initially bare amorphous InGaZnO4, after adsorbing 7.7 HBr per nm², 1.16 nm² cell / r2SCAN+rVV10 (remark: a rebuilt layer, which a real surface needn't reach; from a provisional projection; one patch of a glass that a learned potential made) / initial-state average ICOHP of the back bonds to O left unbroken, for surface Zn that gains 1 added Br neighbors -1.88 eV / final-state average ICOHP of the unbroken back bonds to O of surface Zn atoms having 1 added Br neighbors -1.64 eV
baddeleyite-type HfO2, W replacing Hf neighboring Mg replacing Hf (W_Hf–Mg_Hf), in its lowest form at each charge / HSE06 hybrid DFT (remark: the supercell may bias an open shell's anisotropy; not checked against measurements) / hydrostatic strain-induced shift in formation energy for charge state q = -2 at ΔV/V = -1.5%, with E_F at the valence band maximum -7 meV / hydrostatic strain-induced shift in formation energy for charge state q = -2 at ΔV/V = +1.5%, with E_F at the valence band maximum 41 meV / change in defect formation energy at -2% biaxial strain in the (001) plane for charge state -2, with the Fermi level at the VBM 41 meV / change in defect formation energy at +2% biaxial strain in the (001) plane for charge state -2, with the Fermi level at the VBM -23 meV / formation energy change ΔE_form at the VBM for defect charge -2 (uniaxial stress ∥ [100], -1% strain) 73 meV / formation energy change ΔE_form at the VBM for defect charge -2 (uniaxial stress ∥ [100], +1% strain) -70 meV
bixbyite In2O3 (Ia-3), Mo on In's site next to interstitial O, charge +1, C1 symmetry, local vibrational mode: the 2nd highest of 6 / RPBE at r2SCAN's lattice (remark: its lab check passed, but had no case like this) / harmonic frequency ω 710 1/cm
H_i near the Al2O3/GaAs(001) interface with As termination, 1.0 Å into the GaAs from interface 2, the lower As-terminated (001) face of GaAs against Al2O3, bonded to 1 As at charge +1, bonded to 1 As at charge -1 / HISS (remark: one site in one model; a metastable level in HSE06; the same calculation in HSE06 missed its lab check) / +1/0 CTL relative to the GaAs VBM 1.30 eV / 0/-1 CTL relative to the GaAs VBM 0.82 eV
non-crystalline ZrO2 layer over a non-crystalline Al2O3 underlayer, O atom (bonded to 4 Zr at 2.11 to 2.36 Å; 2.2 Å from the defect's centre; 5.9 Å into the amorphous ZrO2 from the interface) at an O vacancy (charge +1; spin moment 1 μB; 5.6 Å into the amorphous ZrO2 from the interface) in a stack / HSE06 ΔSCF (remark: atoms' shifts narrowly missed their lab check; one small model of the interface; the mean of any spin-split line; includes a wider rearrangement of the stack) / ΔE_B(O 1s) relative to the same atom in the defect-free system 0.10 eV
hexagonal BN, H interstitial neighboring B on the N site (H_i–B_N), at the measured lattice, charge -1, atom: B with 1 H at 1.21 Å and 3 B at 1.56 to 1.60 Å, part of the defect / HSE06 ΔSCF on r2SCAN geometries (remark: such values missed their lab check, which had only other elements) / B 1s core-level shift relative to the perfect crystal -7.10 eV
aqueous cleavage of the Si-O bond of Si(OH)3-OSO2OH (a cluster model of SiO2 in sulfuric acid) by H3PO4 with H3O⁺, 3 further explicit waters, etchant at 1 mol/L, its parts already together, an alternative to the lowest path found, associative path / ωB97M-V/SMD//B3LYP-D4 (remark: this method missed its lab check) / Gibbs energy of activation at 25 °C taken as the largest increase from the reactants or any preceding minimum 43.4 kJ mol⁻¹
near-interface V_Al in a pseudomorphic Al0.5Ga0.5N/GaN(0001) heterostructure, 1.6 Å into the Al0.5Ga0.5N from interface 1, the Ga face, (0001), of GaN against Al0.5Ga0.5N, at a site bonded to 4 N / TASK (remark: one site in one model; the same calculation in HSE06 missed its lab check) / U_eff (q = -1) 0.43 eV / U_eff (q = -2) 0.38 eV
the reaction Ti(N(CH3)2)2Cl2* → Ti(CH3NCH2)(N(CH3)2)Cl2* + H* on Al-terminated γ-TiAl(110) precovered with 6.6 H per nm², 1.37 nm² cell / rev-vdW-DF2 (remark: the layer has a lower arrangement that the search missed; counts from the reactant's rearranged layer; the top may be too high, as its layer is in a higher form than the reactant's) / C–H distance in the transition state, breaking bond 2.38 Å / ν_imag of the transition state (magnitude, slab frozen) 378 1/cm / net QTAIM charge on the adsorbate in the transition state -2.14 e / zero-point vibrational energy correction to the forward reaction barrier -0.20 eV
CuAu-I ordered GaInAs2 (P-4m2), Pd replacing Ga (Pd_Ga), an ordered alloy, in its lowest form at each charge / HSE06 hybrid DFT (remark: the spin is unsure; not checked against measurements) / donor level (+/0) above E_v 0.01 eV / d(E_T − E_V)/dp, +1/0 level -5 meV/GPa / pressure coefficient of the energy separation from the (+1/0) level up to the CBM 109 meV/GPa
θ-Al2O3 (C2/m), Si replacing Al neighboring Mg replacing Al (Si_Al–Mg_Al), charge +1, spin 1/2, on the Al site with 4 O at a mean 1.77 Å and the Al site with 6 O at a mean 1.93 Å, about C1 symmetry, nucleus: O with 3 Al at 1.77 to 1.90 Å, 3.09 Å from the atom with the most spin / HSE06 hybrid DFT (remark: HSE06, which gave the structure, may spread the hole too far) / ¹⁷O isotropic hyperfine coupling constant -3.20 MHz / anisotropic ¹⁷O hyperfine coupling constant b (A∥ = a + 2b) -4.18 MHz / e²qQ/h for ¹⁷O 2.64 MHz / η_EFG 0.32 / site spin magnetisation (Voronoi-cell integration) 0.022 electrons / s-projected spin magnetization within the atom's PAW sphere 0.001 electrons
WSi2 (I4/mmm), Y migration by the vacancy mechanism, on W's site, paired with a vacancy of W / r2SCAN meta-GGA / Bader charge on Y at the saddle point 1.28 e / Y magnetic moment at the saddle point 0 μ_B / transition-state relaxation volume 21.2 Å^3 / minimum Y-Si distance at the transition state 2.61 Å / minimum Y-W distance at the transition state 3.20 Å
bare Si0.5Ge0.5(100), with buckled dimers (p(2×2)), Zn atom (bonded to 2 C, and to Ge of the surface) of intact adsorbed ZnEt2, coverage 0.82 per nm² / r2SCAN on r2SCAN+rVV10 geometries (remark: one random arrangement of the alloy; at best metastable, as a reacted form is lower) / Bader charge on Zn in the ground state 0.71 e / net Bader charge of the core-ionized zinc atom, core-hole charge included 1.20 e / adsorbate's uptake of Bader electrons in response to core ionisation (overstates the charge transfer) 0.26
monoclinic ZrO2 (P2_1/c), F interstitial neighboring Sr replacing Zr (F_i–Sr_Zr), in its lowest form at each charge / r2SCAN meta-GGA (remark: not checked against measurements) / relaxation volume at charge -3, Fermi level at the top of the valence band 19.3 Å^3 / relaxation volume (charge state -3, electron reservoir at the CBM) 18.9 Å^3 / dE_f/dε_∥ ((001) biaxial strain, tension positive, charge state -3, E_F = E_VBM) -252 meV/% / first derivative of the defect formation energy with respect to tensile strain, [100] uniaxial stress, q = -3, Fermi level pinned at the top of the valence band -159 meV/%
low-cristobalite SiO2(101) (single-silanol coverage: 4.9 nm⁻²), band of the Ti-O stretch of O bonded to Hf and Ti (one mode per cell) at the reacting site after the step Hf-O-H* + Ti(OMe)4 → Hf-O-Ti(OMe)3* + MeOH (earlier: HfCl4 binds at O-H and loses Cl as HCl, then H2O replaces the grafted group's Cl with OH, releasing HCl (three times)), 1.6 nm² cell / rev-vdW-DF2 (remark: the product may have lower forms) / mean bond length ⟨r⟩ of the stretching bonds 1.796 Å
a-InZnO (In:Zn = 5:1), O atom (bonded to 2 In and 1 Zn; to 3 In and 1 Zn without the defect; 3.50 Å from the defect) at an O vacancy holding one H (charge +1; as H on metal; the missing O was bonded to 4 In; nearest metals In at 2.0 Å, In at 2.4 Å, In at 2.5 Å, In at 2.7 Å and Zn at 3.1 Å) / r2SCAN meta-GGA (remark: such values missed their lab check; a learned potential made the glass; the sign means little, as η is near 1) / nuclear quadrupole coupling constant C_Q of ¹⁷O 3.62 MHz / quadrupolar asymmetry 0.91